## Cu3Au-type Sc3In
hybrid DFT (HSE06) results
compression modulus: 66 GPa

## tetragonal C3 Ge4 Si1 in I-42m, no. 121, under biaxial strain of +3% in the (100) plane
DFT (PBEsol) results
average volume per atom: 14.5 Å^3/atom

## orthorhombic Al1 Cu2 Fe4 Hf4 In3 Rh2 in Fmm2, no. 42
DFT (r2SCAN) results
remark: not the ground state
total magnetic moment per atom: 0.35 μB/atom

## orthorhombic BiSbO4 (bismuth antimonate) in Cmmm, no. 65
optPBE-vdW results
directional harmonic mean hole mass ⟨1/m_h*⟩⁻¹: 0.722 mₑ
50th-percentile optical transition energy: 5.453 eV

## tetragonal As1 Cs1 Na2 Se4 in I-42m, no. 121
DFT (r2SCAN) results
c13: 11.60 GPa
c33: 24.15 GPa
c44: 6.15 GPa
Poisson's ratio ν_H in the Hill approximation: 0.318
aggregate compressional wave velocity V_P: 2.900 km/s
transverse sound velocity v_t of the polycrystalline aggregate: 1.497 km/s

## tetragonal Ge2 Ir2 U1 in I4/mmm, no. 139, under biaxial strain of +3% in the (001) plane
PBEsol+SOC results
remark: not the ground state; doubtful
total magnetic moment per atom: 0.32 μB/atom

## monoclinic As2 Ca1 O8 Ti1 in C2/m, no. 12
DFT (PBEsol) results
remark: doubtful
average electron effective mass: 1.16 mₑ

## PbZn2S3 in P3m1
DFT (r2SCAN) results
formation enthalpy: -0.74 eV/atom

## Pt2Ni3 in I4/mmm, on the lattice of Pt2Ag3
rev-vdW-DF2+SOC results
near-Fermi-level density of states (DOS, window half-width ≈ 0.2 eV): 1.786 states/eV per atom
max. atomic spin moment m_s: 0.776 μ_B
largest absolute orbital contribution to an atom's magnetic moment: 0.102 μ_B

## trigonal Cd5 Mg1 Se2 Te4 in P3m1, no. 156
DFT (r2SCAN) results
average electron effective mass: 0.12 mₑ

## monoclinic Hg1 Pb5 Se6 in C2/m, no. 12
B3PW91 results
theoretical smallest direct gap: 1.647 eV

## PuCl3 (plutonium trichloride), two-dimensional (2D) nanosheet
hybrid DFT (HSE06) results
total magnetic moment per atom: 1.25 μB/atom

## Hf4NbSe5Te5 in P3m1
r2SCAN-L results
remark: doubtful: it includes the strain energy of another functional's geometry
formation enthalpy: -1.09 eV/atom

## trigonal Mo1 Re1 S4 in P-3m1, no. 164
r2SCAN+D3(BJ) results
lattice parameter a: 3.188 Å
unit cell dimension c: 24.23 Å
ρ_calc: 6.392 g/cc
average distance from each atom to its closest neighbor: 2.394 Å
minimum first-shell distance around Re: 2.377 Å
maximum first-shell Re–neighbour separation r_max: 2.395 Å

## Ta3Co3Cu4 in P3m1
PET-OMat-S (machine-learned potential) results
formation enthalpy: 0.27 eV/atom

## tetragonal Bi1 Nb1 Sc1 in I4/mmm, no. 139
PET-OMAD-S (machine-learned potential) results
remark: without LO-TO splitting
highest Γ-point phonon frequency: 234 cm^-1

## rhombohedral Ca1 Ga1 S1 Sb1 in R3m, no. 160
PET-OMat-S (machine-learned potential) results
remark: without LO-TO splitting
highest Γ-point phonon frequency: 281 cm^-1

## Cu2In4AsPSe4 in C222
DFT (r2SCAN) results
average volume per atom: 25.4 Å^3/atom

## CaZn2S3 in C2/m
HSE12 results
lowest optical phonon frequency at Γ (imaginary shown as negative): -73.86 cm^-1

## orthorhombic ZrNiSn (zirconium nickel tin) in Cmcm, no. 63
PBEsol+DMFT results
largest lasting magnetic moment of any d shell in the paramagnetic regime: 0.056 μ_B
maximum equal-time d-shell moment: 1.040 μ_B
QP mass enhancement: 1.085

## rhombohedral CoSnO3 (cobalt metastannate) in R-3, no. 148
HSEsol results
max. atomic spin moment m_s: 2.730 μ_B

## trigonal Al1 Co7 Mo1 Ta3 in P3m1, no. 156
DFT (PBEsol) results
average volume per atom: 12.5 Å^3/atom

## Cu3SiTe4 in I-42m
DFT (PBEsol) results
formation enthalpy: -0.07 eV/atom

## tetragonal Cu1 Pd1 V2 in P4/mmm, no. 123, +1.5% shear, axes [001] and [110]
mBEEF results
near-Fermi-level density of states (DOS, window half-width ≈ 0.2 eV): 0.803 states/eV per atom
mean magnitude of the group velocity on the Fermi surface: 3.375 10⁵ m/s
energy difference ΔE with respect to the unstrained lattice: 1.134 meV atom⁻¹
shearing stress (τ): 1.865 GPa